RPBE//r²SCAN+rVV10 gives the reaction O-Si(SiCl3)Cl2* + glycol → O-Si(SiCl3)Cl(OCH2CH2OH)* + HCl (co-reactant's ligand exchange; following O-H* + Si2Cl6 → O-Si(SiCl3)Cl2* + HCl; the grafted Si is bonded to one O of the surface; SiCl3 = trichlorosilyl) on α-cristobalite SiO2(101) with 4.9 single silanols per nm² (1.63 nm² cell) (remark: not checked against measurements) a ΔE_ads of the pre-reaction complex (negative when bound) of -0.08 eV, an energy of reaction ΔE_r (reactants and products both separated) of 0.02 eV, a ΔE_rxn (separated reactants → separated products, best site found) of -0.18 eV, a ΔE (separated reactants → adsorbed products, before desorption) of -0.15 eV and an energy required to desorb the gaseous product of 0.17 eV.